{"formula": "MoSeTe", "sg": "P6₃mc, hexagonal", "case": "neutral V_Te defect, 24-atom supercell", "xc": "evGW@r2SCAN", "computed largest energy gap near the Fermi level [eV]": 0.574, "computed E_LUMO − E_HOMO [eV]": 0.574}